Within HISS+SOC, Cu2CdSnS2Se2 (Fmm2) is found to have a calculated band gap of 1.45 eV.